Computed values

[DFT-r2SCAN] C15 CaIr2 in No. 227: N(EF) = 0.61 per eV per atom
[DFT-r2SCAN] Sr3InAlSn2 in No. 44: N(EF) = 0.28 per eV per atom